According to r2SCAN, La6Ag5In [Cmmm, no. 65] has an occupation n_5d per La atom of 2.2, a barycentre of the filled part of the La 5d band referenced to the Fermi energy of -1.76 eV, an occupation n_4f per La atom of 0.1, a barycentre of the filled part of the La 4f band referenced to the Fermi energy of -1.40 eV, an occupation n_4d per Ag atom of 9.7 and a barycentre of the filled part of the Ag 4d band referenced to the Fermi energy of -5.06 eV.
At the r2SCAN level, TiVMo2 [F-43m, no. 216] shows a R(450 nm) of 56 %, a R(550 nm) of 57 %, a R(633 nm) of 58 % and a R(650 nm) of 58 %.
According to r2SCAN, Na3As [Fm-3m] has an elastic constant C11 of 34.3 GPa, an elastic constant C12 of 24.1 GPa and an elastic constant C44 of 31.1 GPa.
According to r2SCAN, Ba3Rh4Ga4 [I-43m, no. 217] has an absorption cross section per unit volume of a small sphere in water from 400 to 700 nm of 19 μm²/μm³ and an absorption cross section per unit volume of a small sphere in water from 700 to 1350 nm of 6.8 μm²/μm³.
At the r2SCAN+rVV10 level, Ba8Pt3Cu [R-3m, no. 166] shows a ρλ along the worst axis of 40.0 ×10⁻¹⁶ Ω m².
According to GW (G0W0@r2SCAN), Sr3ScRhO6 [R-3c] has a theoretical bandgap energy of 4.35 eV.
At the r2SCAN level, Ti6VSb2 [P-62m] shows a maximum sphere-projected spin moment of 0.51 μB.
According to r2SCAN+rVV10, CrZr3Te8 [R-3m, no. 166] has a maximum sphere-projected spin moment of 3.10 μB.
At the r2SCAN level, Sc2SeS2 [Immm] shows an elastic constant C44 of 21.2 GPa, an elastic constant C55 of 46.1 GPa and an elastic constant C66 of 38.7 GPa.
At the r2SCAN+rVV10 level, La4As3Se [Pmmm] shows an E_form of -1.99 eV/atom.
According to r2SCAN+rVV10 shifted to the HSE06 gap, HgC2NH2I2 [P-1, no. 2] has a long-wavelength refractive index of 2.05, an ε_∞ of 4.18, an index of refraction at 589 nm of 2.13, a birefringence in the long-wavelength limit of 0.370, a birefringence Δn at 589 nm of 0.433 and an Abbe's number of 16.
At the r2SCAN level, Sc3Mg2Pd [Cmmm] shows an absorptive part of the interband relative permittivity at 0.5 eV of 78, an absorptive part of the interband relative permittivity at 0.75 eV of 46, an absorptive part of the interband relative permittivity at 1 eV of 31, an absorptive part of the interband relative permittivity at 1.25 eV of 22, an absorptive part of the interband relative permittivity at 1.5 eV of 19 and an absorptive part of the interband relative permittivity at 2 eV of 14.
According to r2SCAN, Cr3PdP4 [Pm, no. 6] has a Bader volume averaged over Cr sites of 9.7 Å^3, a Bader volume averaged over Pd sites of 15.3 Å^3 and a Bader volume averaged over P sites of 16.9 Å^3.
At the r2SCAN+rVV10 level, Sc(NO3)3 [P21/c, no. 14] shows a modulus of elasticity in shear of 15.9 GPa, a modulus of elasticity in tension of 40.8 GPa, a Poisson's ratio σ of 0.28, a crystal density of 2.66 g cm⁻³, a bulk modulus B of 28.2 GPa and an A_U of 1.5. Measurements on Sc(NO3)3 (phase not stated) find a density of 2.448 g/cm³.
At the HSE06 level, Sr2RhTiO6 [C2/m, no. 12] shows a maximum absolute local magnetic moment on Rh (atomic-sphere integration) of 0.56 μB.
At the r2SCAN level, Ca19Ag8N7 [Fm-3m, no. 225] (remark: metallic, and in good metals electrons carry most of the heat) shows a ratio of bulk to shear moduli (K/G) of 2.17, a longitudinal acoustic velocity of 4.52 km/s, a transverse sound velocity of 2.42 km/s, an average sound velocity of 2.70 km/s, a Debye characteristic temperature of 285 K and a minimal lattice thermal conductivity (k_min) of 0.66 W/(m K).
At the r2SCAN level, Fe2RhPd3 [Cmmm, no. 65] shows an absorptive part of the interband relative permittivity at 0.5 eV of 43, an absorptive part of the interband relative permittivity at 0.75 eV of 38, an absorptive part of the interband relative permittivity at 1 eV of 37, an absorptive part of the interband relative permittivity at 1.25 eV of 40, an absorptive part of the interband relative permittivity at 1.5 eV of 39 and an absorptive part of the interband relative permittivity at 2 eV of 30.
At the r2SCAN level, the 193Ir Mössbauer resonance in Pu2Ir5B4 [Fmmm, no. 69] shows a site-averaged isomer shift δ_IS (rel. to Ir metal) of 0.31 mm/s.
According to r2SCAN+rVV10, AgSn2SbTe4 [P2/m, no. 10] has a zz component of the Ag electric-field-gradient tensor in its principal axis system of 0.32 ×10²¹ V/m², an Ag quadrupolar asymmetry parameter η_Q of 0.87, a zz component of the Sb electric-field-gradient tensor in its principal axis system of -1.48 ×10²¹ V/m², a Sb quadrupolar asymmetry parameter η_Q of 0.20, an unsigned quadrupole coupling constant (QCC) of Sb of 19.4 MHz and a highest NQR transition frequency for Sb of 5.78 MHz.
According to HSE06, Rb2KLaCl6 [P21/c] has a theoretical direct gap E_g^dir of 6.88 eV and a theoretical fundamental gap including spin–orbit effects of 6.80 eV.
According to r2SCAN, NdSmO2Cl2 [P4mm, no. 99] has an energy spacing of the two uppermost valence bands of 0.00 eV.
At the r2SCAN+rVV10 level, Ba3Sc2O5I2 [I4/mmm, no. 139] shows an average electron effective mass of 0.86 m_e.
At the r2SCAN level, SrRhSi [P213, no. 198] shows a bulk modulus K of 81 GPa.
According to r2SCAN, CrAlB [Cmcm, no. 63] has a zz component of the Cr electric-field-gradient tensor in its principal axis system of -0.96 ×10²¹ V/m², a Cr quadrupolar asymmetry parameter η_Q of 0.18, an unsigned quadrupole coupling constant (QCC) of Cr of 3.48 MHz, a highest NQR transition frequency for Cr of 1.75 MHz, a zz component of the Al electric-field-gradient tensor in its principal axis system of -0.80 ×10²¹ V/m² and an Al quadrupolar asymmetry parameter η_Q of 0.53.
At the HSE06 level, TlIn2NpCl6 [C2/m, no. 12] shows a theoretical direct gap E_g^dir of 2.91 eV.
At the r2SCAN+rVV10 level, LiAgPbCl6 [P-31c, no. 163] shows an occupation n_4d per Ag atom of 9.8, an occupied Ag 4d band center relative to the valence band maximum of -1.84 eV, an occupation n_6s per Pb atom of 1.4, an occupied Pb 6s band center relative to the valence band maximum of -8.39 eV, an occupation n_6p per Pb atom of 1.6 and an occupation n_3p per Cl atom of 5.5.
At the r2SCAN+rVV10 level, Cs2SrPaSe4 [P2/m, no. 10] shows a zz component of the Sr electric-field-gradient tensor in its principal axis system of 3.21 ×10²¹ V/m², a Sr quadrupolar asymmetry parameter η_Q of 0.43, an unsigned quadrupole coupling constant (QCC) of Sr of 23.7 MHz and a highest NQR transition frequency for Sr of 3.88 MHz.
At the r2SCAN level, K2C5O9N8 [P-1, no. 2] shows a r2SCAN band gap before spin-orbit correction of 2.72 eV.
According to r2SCAN+rVV10 shifted to the HSE06 gap, CdInPSe [R3m, no. 160] has a n_o(589 nm) of 3.07 and a refractive index n in the crystallographic c direction at λ = 589 nm of 3.06.
At the r2SCAN level, TiMn2Ir3 [Cmmm, no. 65] shows a theoretical fundamental gap including spin–orbit effects of 0.00 eV.
At the r2SCAN level, Fr2SrF4 [I4/mmm, no. 139] shows an ab-plane hole mass of 27 m_e and a c-axis hole effective mass of 4.3 m_e.
According to HSE06, BaMn2O4 [P21/m, no. 11] has a theoretical bandgap energy of 3.04 eV.